Simulation summary

Q: What does r²SCAN linear response give for F4 K2 Rh1 [I4/mmm]?
A: The width of the magnon spectrum calculated by linear response is 148 meV, the θCW (linear response) is -184 K and the spin-wave velocity vsw from linear-response theory is 43.9 km/s.

Task: estimate the the spins' linear response (PBE+U, then linear spin waves) result for Br1 Eu2 N1 [P63/mmc] (transition: Curie).
Answer: width of the magnon spectrum calculated by linear response 13 meV and magnon stiffness (linear response) 18 meV Å²

Task: estimate the r²SCAN linear response result for Rb2MnCl5 [P4/mmm].
Answer: width of the magnon spectrum calculated by linear response 31 meV, θCW (linear response) -216 K and spin-wave velocity vsw from linear-response theory 23.2 km/s

Q: What does r²SCAN linear response give for Ca1 Co1 N1 [P42/mmc]?
A: The width of the magnon spectrum calculated by linear response is 523 meV, the θCW (linear response) is -733 K and the spin-wave velocity vsw from linear-response theory is 183.7 km/s.

Q: What does r²SCAN linear response give for KIr(PO4)2 [C2/m]?
A: The width of the magnon spectrum calculated by linear response is 67 meV, the θCW (linear response) is -232 K and the spin-wave velocity vsw from linear-response theory is 48.0 km/s.

Task: estimate the r²SCAN linear response result for chalcopyrite-type AgFeS2.
Answer: width of the magnon spectrum calculated by linear response 168 meV, θCW (linear response) -1312 K, spin-wave velocity vsw from linear-response theory 67.5 km/s and mean-field Néel temperature T_N from linear-response theory 1338 K

Task: estimate the r²SCAN linear response result for NdCrOS [P4/nmm].
Answer: width of the magnon spectrum calculated by linear response 227 meV, θCW (linear response) -3074 K and spin-wave velocity vsw from linear-response theory 70.3 km/s

Q: What does r²SCAN linear response give for SrCoN [P42/mmc]?
A: The width of the magnon spectrum calculated by linear response is 483 meV, the θCW (linear response) is -701 K and the spin-wave velocity vsw from linear-response theory is 172.8 km/s.

Q: What does r²SCAN linear response give for Li2ReO3 [P4/mmm]?
A: The width of the magnon spectrum calculated by linear response is 364 meV, the θCW (linear response) is -1184 K and the spin-wave velocity vsw from linear-response theory is 131.0 km/s.

Task: estimate the r²SCAN linear response result for F5 Fe1 K1 [P4/mmm].
Answer: width of the magnon spectrum calculated by linear response 52 meV, θCW (linear response) -312 K and spin-wave velocity vsw from linear-response theory 30.8 km/s

Q: What does r²SCAN linear response give for α-MoCl3?
A: The width of the magnon spectrum calculated by linear response is 53 meV, the θCW (linear response) is -276 K, the spin-wave velocity vsw from linear-response theory is 21.4 km/s and the mean-field Néel temperature T_N from linear-response theory is 286 K.

Q: What does r²SCAN linear response give for F6 K1 Pd2 Rb1 [Fm-3m]?
A: The width of the magnon spectrum calculated by linear response is 377 meV, the θCW (linear response) is -1024 K and the spin-wave velocity vsw from linear-response theory is 142.5 km/s.

Task: estimate the r²SCAN linear response result for Ca1 H1 O2 V1 [C2/c].
Answer: width of the magnon spectrum calculated by linear response 209 meV

Q: What does r²SCAN linear response give for Ag1 F3 Pd1 [Pm-3m]?
A: The width of the magnon spectrum calculated by linear response is 406 meV, the θCW (linear response) is -1065 K and the spin-wave velocity vsw from linear-response theory is 150.5 km/s.

Q: What does r²SCAN linear response give for Fe1 K1 Te2 [I-4m2]?
A: The width of the magnon spectrum calculated by linear response is 132 meV, the θCW (linear response) is -1132 K, the spin-wave velocity vsw from linear-response theory is 59.5 km/s and the mean-field Néel temperature T_N from linear-response theory is 1031 K.

Task: estimate the r²SCAN linear response result for F6 Fe1 K1 Pd1 [F-43m].
Answer: width of the magnon spectrum calculated by linear response 240 meV, θCW (linear response) -428 K, magnon stiffness (linear response) 841 meV Å² and linear-response mean-field estimate of the Curie point 757 K